Simulation summary

DFT-LDA gives monoclinic La2Ir2Si in C2/c a G-modulus of 35 GPa and a Young's modulus (Y) of 96 GPa.